1. (2×1)-reconstructed Si(100) surface with each dimer atom capped by one H, surface Si atom (bonded to H and 2 Si, and to Cl of the adsorbate; level with the adsorbate-free surface's top heavy atom) beside reacted SOCl2 (split into ClOS (on Si) and Cl (on Si)), adsorbed at a surface density of 0.85 × 10¹⁴ per cm²: HSE06 ΔSCF on r2SCAN+rVV10 geometries (remark: its lab check passed, but had no case like this; other products may be lower) binding energy E_b of the silicon 2p3/2 level with respect to the vacuum level of the surface without adsorbates (calibrated to one measured line) 105.08 eV, Si 2p3/2 binding energy shift relative to the substrate peak 1.17 eV
2. amorphous SiO2 bearing 4.1 OH groups per square nanometer, surface Si atom (bonded to 3 O, and to O of the adsorbate; 1.3 Å below the adsorbate-free surface's top heavy atom) beside reacted acetone (inserted into a surface Si-O bond), adsorbed at a surface density of 0.69 × 10¹⁴ per cm²: HSE06 ΔSCF on r2SCAN+rVV10 geometries (remark: its lab check passed, but had no case like this; one small patch, and a learned potential made the glass; the surface is metastable, as it has a lower form; other products may be lower) binding energy E_b of the silicon 2p3/2 level with respect to the vacuum level of the surface without adsorbates (calibrated to one measured line) 109.06 eV, Si 2p3/2 binding energy shift relative to the substrate peak 0.15 eV